Simulation summary

Compound, Symmetry, System, Method, Result
Y3Rh2Ag, P4/mmm, -, MACE-MPA-0 (machine-learned potential), lowest optical phonon frequency at Γ (imaginary shown as negative) 57.23 cm^-1
CaAuHg3, "I4mm, No. 107", -, HSE06, lowest optical phonon frequency at Γ (imaginary shown as negative) 32.77 cm^-1
Mn2RuC6As6, "P-31m, No. 162", -, HSE06, lowest optical phonon frequency at Γ (imaginary shown as negative) 32.36 cm^-1
Li2GeSe3, Imm2, -1% biaxial strain in the (001) plane, PET-MAD-S 1.6+D3(BJ) (machine-learned potential), lowest optical phonon frequency at Γ (imaginary shown as negative) 47.77 cm^-1
WV2C3, Cm, -, PET-MAD-S 1.6 (machine-learned potential), lowest optical phonon frequency at Γ (imaginary shown as negative) 216.3 cm^-1
SrHfF6, "Fm-3m, No. 225", constrained to the CaHfF6 lattice, PBEsol, lowest optical phonon frequency at Γ (imaginary shown as negative) -102.0 cm^-1; ⟨ε∞⟩ 1.951; long-wavelength refractive index n∞ averaged over polarisation directions 1.397; Δn (ne − no) 0.000
V2ZrS5Te, "P3m1, No. 156", constrained to the V2MoS5Te lattice, rVV10, lowest optical phonon frequency at Γ (imaginary shown as negative) 18.53 cm^-1
Na2CsNbO4, "I-42m, No. 121", -2% equibiaxial strain in (001), vdW-DF3-opt2, lowest optical phonon frequency at Γ (imaginary shown as negative) 91.58 cm^-1